## orthorhombic PtGeS in Pca2₁, (100) face, 11.7 Å film
HSE06 hybrid DFT results
EA: 4.77 eV

## orthorhombic Mo₂S₃Te in Pmc2₁, freestanding sheet, 1 layer
sX-LDA results
remark: doubtful
EA: 4.82 eV

## Cd₄ZnS₅, (010)-oriented film, about 10 Å thick ({110} on the underlying cubic axes), with Se for the outermost S
r2SCAN meta-GGA results
EA: 4.06 eV

## monoclinic PbSnS₂ in C2/m, (010) face, 4.1 Å film
r2SCAN+SOC results
EA: 3.43 eV

## rutile germanium oxide in P4₂/mnm, (100) face, 8.9 Å film
DFT-LDA results
EA: 6.46 eV

## tetragonal In₂SnS in I4̄2d, (110) face, 8.8 Å film
r2SCAN meta-GGA results
EA: 3.81 eV

## rhombohedral Zr₃N₄ (zirconium(IV) nitride) in R3̄m, (112̄0) face, 5.1 Å film
HSE06 hybrid DFT results
EA: 2.10 eV

## trigonal BaGaSnH in P3m1, (112̄0) face, 9.0 Å film
r2SCAN meta-GGA results
EA: 3.25 eV

## trigonal LiMnIrO₆ in P312, (112̄0) face, 7.5 Å film
r2SCAN+rVV10 results
remark: doubtful
EA: 6.63 eV

## rhombohedral CaHgBr₂ in R3̄m, (112̄0) face, 8.3 Å film
DFT-LDA results
EA: 2.98 eV

## rhombohedral MgCd₂Sn₂Se₅ in R3m, (112̄0) face, 8.1 Å film
DFT (PBEsol) results
EA: 4.22 eV

## monoclinic CuAlSSe in Cc, (010) face, 3.8 Å film
HLE16 results
EA: 4.04 eV

## In3GaP2Sb2 in R3m, (11-20) surface, 8.6 Å film
r2SCAN meta-GGA results
EA: 3.78 eV

## rhombohedral Cd₃Hg₂STe₄ in R3m, (112̄0) face, 4.5 Å film
DFT (PBEsol) results
EA: 3.59 eV

## MgZn2O3 in P-3m1, (11-20) surface, 9.0 Å film
optB88-vdW results
EA: 4.17 eV

## tetragonal Cs₂TlVSe₄ in I4̄2m, (001) face, 11.5 Å film
DFT (PBEsol) results
EA: 4.14 eV

## tetragonal Ga₂Al₃As₃Sb₂ in I4̄m2, (100) face, 8.3 Å film
HSE06 hybrid DFT results
EA: 3.89 eV

## KClF2 in R-3m, (11-20) surface, 8.6 Å film
DFT-LDA results
EA: 3.37 eV

## monoclinic Ca₂AlBiO₆ in P2₁/c, (010) face, 5.6 Å film
DFT (PBEsol) results
EA: 4.25 eV

## monoclinic ZnWO₄ (zinc tungstate) in P2₁/c, (010) face, 11.7 Å film
r2SCAN meta-GGA results
EA: 4.92 eV

## monoclinic Ni₂Ge₃O₈ in C2/m, (100) face, 9.4 Å film
HSE06 hybrid DFT results
EA: 2.45 eV

## hexagonal Na₃Ba₃As₂Bi in P6̄2m, (101̄0) face, 7.1 Å film
HISS+SOC results
EA: 1.80 eV

## orthorhombic YBO₂Se in Cmc2₁, (100) face, 8.4 Å film
DFT (PBEsol) results
EA: 2.54 eV

## trigonal Cr₂InCl₆ in P3̄1m, (112̄0) face, 12.4 Å film
r2SCAN meta-GGA results
EA: 5.63 eV